Compound; Symmetry; Theory; Remark; ΔE_mix vs. P1 In₄Sn₃O₁₂ and P1 In₄Hf₃O₁₂ [meV atom⁻¹]
In4HfSn2O12; P1; r²SCAN+rVV10; doubtful: it includes the strain energy of another functional's geometry; -6.749